Calculated properties

- ScV2Al4 (space group I4/mmm, no. 139): r²SCAN bulk modulus K 109 GPa
- Cu2MgSiTeS3 (space group Cm, no. 8): r²SCAN density ρ 4.08 g/cm³, energy above the convex hull of competing phases 71 meV atom⁻¹, cohesive energy per atom 3.84 eV atom⁻¹
- Sr3Ni4As4 (space group C2/m, no. 12): r²SCAN formation energy per atom -0.8 eV atom⁻¹
- La5Si2Bi2 (space group Cmce, no. 64): r²SCAN+rVV10 maximum atomic magnetic moment μ_max 0.46 μB, saturation magnetic polarisation J_s 0.09 T, abs((N_↑ − N_↓)/(N_↑ + N_↓)) at E_F 8 %
- Sc4MgIn3 (space group Pmma, no. 51): r²SCAN atomic volume 22 A^3/atom
- AgIn2AsSe2 (space group I-4m2, no. 119): r²SCAN+rVV10 bulk modulus K 55 GPa
- HoAu3Ga7 (space group R-3c), (11-23) surface: r²SCAN+rVV10 γ_surf 1.2 J/m²
- NbRhSi (space group Pnma): PBEsol with the coupling to phonons Sommerfeld coefficient 1.66 mJ/(mol K²)
- BaSe3 (space group P-421m, no. 113), (111) facet: r²SCAN+rVV10 γ_surf 0.5 J/m²
- Mn6RuRh (space group P4/mmm, no. 123): r²SCAN density ρ 7.92 g/cm³, energy above the convex hull of competing phases 6 meV atom⁻¹, cohesive energy per atom 4.12 eV atom⁻¹, total density of states (TDOS) at E_F 0.44 per eV per atom
- LiSn4Se5 (space group I4/m, no. 87): the Boltzmann equation for a metal (r²SCAN, scaled by Ziman's formula, with PBEsol's spin-orbit correction) r2SCAN Ziman electron-phonon resistivity at 77 K, SOC-corrected where applicable 23.90 μΩ-cm
- RbBi4Se7 (space group C2/m, no. 12): r²SCAN+rVV10 density ρ 6.26 g/cm³, energy above the convex hull of competing phases 24 meV atom⁻¹, cohesive energy per atom 3.04 eV atom⁻¹
- VTc2Si (space group Fm-3m, no. 225): r²SCAN density ρ 8.67 g/cm³, energy above the convex hull of competing phases -54 meV atom⁻¹, cohesive energy per atom 6.06 eV atom⁻¹, total density of states (TDOS) at E_F 0.47 per eV per atom
- SbNS2F6 (space group C2/m, no. 12), (10-1) facet: r²SCAN+rVV10 γ_surf 0.2 J/m²
- ScTi5N4 (space group C2/m): r²SCAN phonon-limited resistivity along the most conductive direction at room temperature 22.76 μΩ-cm
- karrooite (MgTi2O5) (space group Cmcm, no. 63): r²SCAN+U density ρ 3.64 g/cm³, energy above the convex hull of competing phases -1 meV atom⁻¹; vs expt.: density = 3.58 g/cm³
- Y3BiO7 (space group Cmcm): r²SCAN r2SCAN phonon thermal conductivity in the a direction at room temperature from Boltzmann transport theory 2.54 W/(m K), κ_lat,b (300 K, BTE, r2SCAN) 2.47 W/(m K), κ_L along c at room temperature (r2SCAN-BTE) 3.46 W/(m K), cutoff MFP giving half of the total lattice thermal conductivity at room temperature by the BTE with the r2SCAN meta-GGA 26.4 nm, isotopically pure average lattice thermal conductivity at room temperature (r2SCAN, BTE) 2.83 W/(m K), 4ph scattering rate Γ_4ph normalised by the total rate for heat-carrying modes at room temperature (BTE with r2SCAN force constants) 18.9 %
- Zr2Tc (space group Cmcm, no. 63): r²SCAN, with independent particles k_film(193 nm) 2.69, index of refraction of the film at 193 nm 1.00, film thickness required to reach an optical density of 3 at 193 nm 41 nm
- Ba2Zn7F18 (space group P-1, no. 2): HSE calculated smallest direct gap 6.78 eV, calculated SOC-corrected band gap 6.74 eV
- Pd25Ge9 (space group P-3), (2-1-11) surface: r²SCAN+rVV10 γ_surf 1.7 J/m²
- Hf3GeN (space group Cmcm, no. 63): the bands' velocities (r²SCAN, with PBEsol's spin-orbit correction) r²SCAN intraband plasma frequency with spin-orbit coupling correction, if any 3.27 eV
- rock salt NaCl: HSE calculated E_g 6.7 eV; vs expt.: band gap = 8.5 eV (NaCl type)
- Mg3NiO4 (space group Pm-3m, no. 221): HSE06, on the structure from r²SCAN+U high-frequency dielectric constant ε_∞ 3.54
- Co2GeAs (space group P21/c, no. 14): GGA-PBEsol formation energy per atom -0.4 eV atom⁻¹
- TiTeS (space group P21/m, no. 11): r²SCAN+D4 atomic volume 25 A^3/atom
- zeta-Ta4C3, no spin: r²SCAN formation energy per atom -0.7 eV atom⁻¹
- hexagonal YGaO3 (space group P63cm, no. 185): TASK calculated E_g 4.7 eV
- Mg4NiIn (space group P4/mmm), (001) surface, no spin: r²SCAN γ_surf 0.6 J/m²
- Pb3TiO5 (space group P21, no. 4): r²SCAN+rVV10 atomic volume 17 A^3/atom
- RbGe3As3 (space group Pnma, no. 62): r²SCAN r2SCAN phonon thermal conductivity in the a direction at room temperature from Boltzmann transport theory 0.85 W/(m K), κ_lat,b (300 K, BTE, r2SCAN) 4.54 W/(m K), κ_L along c at room temperature (r2SCAN-BTE) 0.35 W/(m K), cutoff MFP giving half of the total lattice thermal conductivity at room temperature by the BTE with the r2SCAN meta-GGA 14.9 nm, isotopically pure average lattice thermal conductivity at room temperature (r2SCAN, BTE) 2.00 W/(m K), 4ph scattering rate Γ_4ph normalised by the total rate for heat-carrying modes at room temperature (BTE with r2SCAN force constants) 9.6 %
- MnSn2 (space group I4/mcm, no. 140): r²SCAN density ρ 7.68 g/cm³, cohesive energy per atom 3.23 eV atom⁻¹, total density of states (TDOS) at E_F 0.36 per eV per atom
- Hf3ZrO8 (space group P1, no. 1): r²SCAN formation energy per atom -3.8 eV atom⁻¹